Relaxed structures from a DFT study of MgCp2 adsorbed on bare α-Al2O3(0001)

They can include metastable forms and reference structures, such as a clean host or a free molecule. Learned potentials proposed many of the starting structures, and made any amorphous part.

A slab (Al56C10H10MgO84), relaxed in r2SCAN+rVV10 with the first 35 atoms held:
161
Lattice="12.5758 0 0 -6.2879 10.891 0 0 0 28" pbc="T T F"
Al 0.001 0 5
Al 8.085 1.556 5
Al 3.594 3.112 5
Al -0.897 4.668 5
Al 7.187 6.224 5
Al 2.696 7.78 5
Al -1.796 9.335 5
O 11.002 0.59 5.137
O 1.299 1.069 5.137
O 3.871 1.453 5.137
O 6.511 2.146 5.137
O 9.383 2.625 5.137
O -0.621 3.009 5.137
O 2.019 3.702 5.137
O 4.892 4.181 5.137
O 7.464 4.565 5.137
O -2.472 5.258 5.137
O 0.401 5.737 5.137
O 2.972 6.121 5.137
O 5.612 6.814 5.137
O -4.091 7.293 5.137
O -1.519 7.677 5.137
O 1.121 8.369 5.137
O 3.994 8.848 5.137
O 6.565 9.233 5.137
O -3.37 9.925 5.137
O -0.498 10.404 5.137
O 2.074 10.789 5.137
Al 5.391 1.038 6.002
Al 0.899 2.594 6.002
Al 8.984 4.149 6.002
Al 4.492 5.705 6.002
Al 0.001 7.261 6.002
Al -4.49 8.817 6.002
Al 3.594 10.373 6.002
Al 2.694 0.523 6.288
Al 10.779 2.071 6.284
Al 6.288 3.632 6.287
Al 1.802 5.178 6.282
Al -2.7 6.743 6.283
Al 5.395 8.298 6.282
Al 0.9 9.86 6.282
O 4.273 0.07 7.283
O 6.787 0.56 7.282
O 9.582 0.926 7.28
O -0.218 1.624 7.278
O 2.3 2.127 7.285
O 5.103 2.491 7.285
O 7.868 3.171 7.283
O 10.378 3.665 7.277
O 0.607 4.062 7.294
O 3.38 4.733 7.279
O 5.897 5.223 7.28
O 8.699 5.601 7.277
O -1.108 6.279 7.285
O 1.4 6.795 7.281
O 4.213 7.156 7.271
O 6.987 7.842 7.27
O -3.065 8.338 7.298
O -0.292 8.713 7.29
O 2.46 9.384 7.294
O 4.99 9.89 7.275
O -4.773 10.262 7.274
Al 8.075 1.554 8.183
Al 3.6 3.119 8.189
Al -0.925 4.645 8.186
Al 7.191 6.227 8.173
Al 2.728 7.765 8.166
Al -1.795 9.368 8.198
Al -6.286 10.889 8.166
Al -0.004 7.258 8.491
Al 5.38 1.055 8.596
Al 0.902 2.587 8.614
Al 8.974 4.144 8.589
Al 4.515 5.701 8.614
Al -4.483 8.813 8.586
Al 3.58 10.374 8.589
O 1.119 0.952 9.44
O 2.963 6.337 9.436
O 5.815 6.716 9.434
O 8.353 0.099 9.485
O 11.168 0.473 9.451
O 3.874 1.676 9.493
O 6.673 2.042 9.493
O 9.197 2.523 9.481
O -0.6 3.253 9.478
O 2.208 3.618 9.471
O 4.684 4.086 9.492
O 7.475 4.769 9.475
O -2.298 5.133 9.471
O 0.234 5.696 9.523
O 8.319 7.197 9.48
O -1.432 7.835 9.546
O 3.775 8.743 9.457
O 6.578 9.43 9.471
O -3.186 9.802 9.492
O -0.696 10.325 9.479
O 1.204 8.193 9.58
Al 1.841 5.18 10.356
Al 2.67 0.573 10.492
Al 10.792 2.065 10.468
Al 6.262 3.656 10.495
Al -2.703 6.715 10.515
Al 5.383 8.273 10.463
Al 0.883 9.886 10.529
Al -0.003 0.007 10.731
Al 7.168 6.218 10.748
Al 8.084 1.565 10.766
Al 3.569 3.16 10.809
Al -0.88 4.635 10.803
Al 2.722 7.762 10.777
Al -1.812 9.377 10.81
Al -0.03 7.308 11.115
O -0.394 1.533 11.542
O 4.228 7.311 11.545
O 4.071 0.011 11.645
O 6.955 0.474 11.647
O 9.604 1.126 11.63
O 2.417 2.054 11.609
O 7.676 3.083 11.633
O -2.029 3.546 11.621
O 6.046 5.127 11.588
O 8.694 5.804 11.633
O -1.261 6.19 11.589
O 1.529 6.645 11.626
O 6.786 7.746 11.61
O -2.925 8.23 11.622
O -0.282 8.935 11.61
O 2.303 9.295 11.62
O 5.167 9.776 11.597
O -4.778 10.491 11.624
O 5.089 2.725 11.663
O 0.677 4.219 11.685
O 3.211 4.726 11.728
Al -4.499 8.827 11.712
Al 5.379 1.068 11.779
Al 8.976 4.147 11.762
Al 3.6 10.359 11.81
Al 0.852 2.519 12.188
Al 4.594 5.773 12.242
Mg 1.73 5.285 13.062
H 10.985 2.223 13.965
H 6.135 7.835 14.063
H 0.92 1.248 14.218
C 0.623 2.294 14.251
C -0.727 2.771 14.31
C 4.818 6.051 14.309
C 5.168 7.439 14.331
H 5.522 5.25 14.519
C 4.038 8.184 14.624
C 1.463 3.344 14.735
C 3.421 5.993 14.707
H 3.986 9.265 14.665
C -0.708 4.08 14.754
H -1.559 4.74 14.841
H 2.519 3.226 14.934
C 2.963 7.302 14.873
C 0.636 4.446 15.031
H 2.984 5.109 15.139
H 1.961 7.602 15.155
H 0.94 5.364 15.521
